Computed values

adsorbate-free Ge(100) with buckled Ge-Ge dimers in a p(2×2) arrangement, C atom (bonded to H and 2 C) of intact adsorbed pyrrole, coverage = 0.78/nm2
functional: r2SCAN+rVV10
bonded C–H distance: 1.08 Å
shortest C-C bond distance: 1.36 Å
length of the longest carbon–carbon bond: 1.44 Å
height above the topmost non-hydrogen atom of the adsorbate-free surface: 2.2 Å

a single Os adatom at an A step (with a square microfacet) of Os(0001)
functional: transition-state theory on PBEsol with r2SCAN+rVV10's prefactor
remark: the same calculation in r2SCAN+rVV10 missed its lab check on barriers; the prefactor is assumed, and may be tenfold off
step-edge exchange rate per path for adatom descent at 25 °C: 9.9e-06 s⁻¹

4H-silicon carbide, Si on the C site adjacent to C on the Si site, 4H polytype, charge +1, spin 1/2, on the hexagonal site of C and the quasi-cubic site of Si, about Cs symmetry, nucleus: C with 4 Si at 1.85 to 1.90 Å, 3.2 Å from the atom with the most spin, mean of 2 alike
functional: DD-PBE0 on HSE06 geometries
¹³C isotropic hyperfine parameter a_iso: 4.16 MHz
anisotropic ¹³C HFC A_aniso (A∥ = A_iso + 2A_aniso): 3.05 MHz
net spin within the atom's Voronoi cell: 0.026 electrons

reaction Ti(N(CH3)2)2(NH)Cl2* + H* → Ti(N(CH3)2)2(NH)Cl* + HCl* on N/Ti-terminated TiN(100)
functional: r2SCAN+rVV10//rev-vdW-DF2
remark: the same calculation in rev-vdW-DF2 missed its lab check; the path's real top is probably higher; only an estimate, as no saddle converged; a reactant or product has no intact minimum
E_TS − E_IS, with the reactants adsorbed separately as the initial state: 2.41 eV

isolated Mn adatom on Mg(0001) at an A step (square microfacet)
functional: transition-state theory on PBEsol with r2SCAN+rVV10's prefactor
remark: the same calculation in r2SCAN+rVV10 missed its lab check on barriers; the adatom is metastable, as it's lower once it enters or rearranges the surface; the prefactor is assumed, and may be tenfold off; only a scale, as the barrier is under 3 kT
step-edge exchange rate per path for adatom descent at 25 °C: 1e+12 s⁻¹
step-edge exchange rate per path for adatom descent at 100 °C: 1.1e+12 s⁻¹
step-edge exchange rate per path for adatom descent at 250 °C: 1.1e+12 s⁻¹
step-edge exchange rate per path for adatom descent at 400 °C: 1.2e+12 s⁻¹

MFM capacitor at V = 0 (film: Pca21 Hf₀.₅Zr₀.₅O₂ (001), both electrodes: IrO₂ (100) with O termination), 8 cation planes thick, ordered alloy, rutile IrO2 strained to fit the film, abrupt single-domain model, polarization counted from cubic fluorite, with 1/2 O added for each outermost cation at its top interface, polarized toward the top interface, reached by spontaneous reversal from the opposite polarity
functional: r2SCAN+rVV10
remark: not checked against measurements; the reference film became distorted at an interface
shift of the top interface's electron barrier from the stoichiometric interface's (with the stoichiometric capacitor polarized the opposite way): -0.90 eV

wurtzite gallium nitride, substitutional Pt on the Ga site, defect conc. 1E20/cm3, q = -1, 2 unpaired e⁻, directional avg., excl. free-carrier scattering
functional: HSE06 (partly with r2SCAN force constants) + T-matrix and Boltzmann transport
remark: the same calculation in r2SCAN missed its lab check on dopants that give free carriers; the defect's scattering is probably a little low; leaves out scattering by the defect's spin or reorientation
drop in κ_lat at T = 300 K: 74 %
additional thermal resistivity at 300 K: 12 m K/kW

amorphous SiO₂ with a surface OH density of 4.1 nm⁻², band of the bend of OH bonded to Si (mixed with the motion of the slab's own bonds; the 3rd highest in wavenumber of 3 such; one mode per cell) at the reacting site before the step O-H* + O-MoOCl3* → (O)2MoOCl2* + HCl (earlier: MoOCl4 binds at O-H and loses Cl as HCl), A_cell = 1.5 nm²
functional: rev-vdW-DF2
remark: such values missed their lab check in r2SCAN+rVV10; one small patch, and a learned potential made the glass
vibrational frequency in the harmonic approximation: 825 cm⁻¹